Calculations on monoclinic Ba2LaNbS6 (C2/m, monoclinic) (+0.8% biaxial strain in the (001) plane) with DFT-PBE yield an average volume per atom of 27.6 Å³/atom. With DFT-PBEsol, we obtain for a free-standing 2D crystal of GeAsSe a frequency of the lowest Γ-point optical mode (negative values denote imaginary frequencies) of 25.74 cm^-1.